{"compound": "Na4ClF3", "space_group": "Pm-3m", "method": "DFT (r2SCAN)", "remark": "doubtful: it includes the strain energy of another functional's geometry", "NaF–NaCl mixing energy (Fm-3m endmembers as reference) [meV per atom]": 136.2}
{"compound": "ZrWC", "space_group": "P3m1", "system": "Y substituting for Zr, 1 in 9", "method": "DFT-PBE", "substitution energy E_sub [eV]": 1.44}
{"compound": "TiHfCN", "space_group": "R3m", "system": "neutral Hf vacancy, 64-atom cell, from the pure elements", "method": "PET-OMAD-S (machine-learned potential)", "E_form [eV]": 5.62}
{"compound": "Ga4Al4N2As5P", "space_group": "Cm", "method": "MACE-MPA-0 (machine-learned potential)", "modulus of rigidity (Hill average) [GPa]": 33.82, "polycrystalline Young's modulus (Hill) [GPa]": 88.37, "max. Γ phonon freq. (computed cell) [cm-1]": 501.6, "Ga2Al2NP3–Ga2Al2NAs3 mixing energy (Cm endmembers as reference) [meV per atom]": 13.30, "ν_VRH": 0.306, "theoretical Vickers hardness (Hv, empirical model) [GPa]": 5.107}